DFT results

We ran r2SCAN on the (0001) surface of Zr4CuC2N (R-3m) and found that its specific surface energy is 1.58 J/m².
When the (021) surface of LiIn(CN2)2 (Pbcn) is calculated with r2SCAN, the specific surface energy is 0.54 J/m².
When the (010) surface plane of orthorhombic RbSn3Te4 (rubidium tin telluride) (Cmmm, No. 65) (differently terminated) is calculated with r²SCAN+rVV10 (remark: perhaps lowered by a distortion), the specific surface energy is 0.24 J/m².
We ran r²SCAN+rVV10 on the (001) surface of Rb2Zn3S4 (Ibam) and found that its specific surface energy is 0.42 J/m².